Calculated properties

a-HfO<sub>2</sub> with each replaced O exchanged for 2 Br, 0.8 per nm², starting from the bare surface, recoil ejection of Br from the surface, kick along the outward normal to the Br atom, which has 2 Br-Hf bonds to the surface and lies 0.40 Å below the highest atom, 1.19 nm² cell at 0 K, one trajectory after a recoil of 6.696 eV / r²SCAN molecular dynamics (remark: the fragment may still share charge with the slab where its flight was stopped; a learned potential made the glass) / max. Br restoring force 1.93 eV/Å / bromine height increase Δh at peak force 0.83 Å / polar emission angle as the Br comes clear of the surface 20 ° / in-plane E<sub>k</sub> of the Br recoil as it escapes the surface 0.23 eV / kinetic energy of the substrate when Br clears the surface 0.14 eV / maximum substrate atom displacement at the moment of Br escape 0.33 Å